Simulation summary

Calculations on a surface Ga atom (bonded to 4 O, and to O of the adsorbate; 1.6 Å below the adsorbate-free surface's top heavy atom) beside reacted H2O (split into OH (on Ga and In) and H (on O)) on bare amorphous InGaZnO4 (coverage 0.86 per nm²) with HSE06 ΔSCF on r2SCAN+rVV10 geometries (remark: its lab check passed, but had no case like this; one small patch, and a learned potential made the glass; other products may be lower) yield a binding energy offset of the gallium 2p3/2 photoemission peak from the substrate's own peak of 1.08 eV.